cubic TaAgO$_{3}$ [#221] (at the lattice parameters of KTaO$_{3}$) was studied in BLYP, where its calculated band gap equals 1.78 eV.

monoclinic Cu$_{2}$VTi$_{2}$Zr$_{3}$ [#5] was studied in r²SCAN, where its calculated band gap equals 0.00 eV.

Within HSE, rhombohedral GaPt$_{2}$PdSc$_{4}$ [#166] (ε_[0001] = +0.75%, uniaxial) is found to have a calculated band gap of 0.00 eV.

Within B1WC, Bi2Sb2STe5 [P2/m] (+1.5% biaxial strain in the (001) plane) is found to have a calculated band gap of 0.51 eV.

Ta4Co7Ag [R-3m] (-2% uniaxial strain along [1-100]) was studied in HSE, where its calculated band gap equals 0.00 eV.

Within TM, wurtzite ZnS is found to have a calculated band gap of 2.38 eV. In experiments on ZnS (P63mc), the band gap is 3.91 eV (2H, 2 K, gap at Gamma).

Within HSE, corundum-type Ga$_{2}$O$_{3}$ (under +2.25% shear between [11$\bar{2}$0] and [1$\bar{1}$00]) is found to have a calculated band gap of 4.53 eV. When unstrained Ga2O3 (α, corundum, R-3c) is measured, the band gap is 5.1 eV.

Within GFN1-xTB (tight binding), hexagonal MoSe$_{2}$ [#187] (2 GPa) (remark: doubtful: it relaxed to a cell whose proportions differ from the given one's by over 8%) is found to have a calculated band gap of 1.09 eV. Experiment gives MoSe2 (2H, P63/mmc) at ambient pressure a band gap of 1.1 eV (bulk, indirect).

Within GGA-PBEsol, hexagonal GaRe$_{2}$C [#194] (5 GPa) is found to have a calculated band gap of 0.00 eV.

Within GGA-PBEsol, orthorhombic AlPd$_{2}$Ba$_{2}$ [#43] (at the lattice parameters of Sr$_{2}$Pd$_{2}$Al) is found to have a calculated band gap of 0.00 eV.

tetragonal Be$_{4}$KAs$_{3}$ [#123] was studied in PBEsol+D3, where its calculated band gap equals 0.26 eV.

OsS2Br12 [C2/m] (at 1.5 GPa) was studied in rVV10 (remark: doubtful: the gap is so narrow that the bands may be crossed or inverted), where its calculated band gap equals 0.13 eV.

Within PBEsol+SOC, TiW2Al6 [C222] (at 6 GPa) is found to have a calculated band gap of 0.00 eV.

Within evGW0@r2SCAN, trigonal ZnAg$_{3}$KC$_{6}$N$_{6}$ [#149] (at the lattice parameters of KAg$_{3}$CdC$_{6}$N$_{6}$) is found to have a calculated band gap of 5.49 eV.

tetragonal Sn$_{2}$CaSrO$_{6}$ [#123] was studied in r²SCAN, where its calculated band gap equals 2.36 eV.

Within TASK, orthorhombic AlSe [#58] is found to have a calculated band gap of 2.47 eV.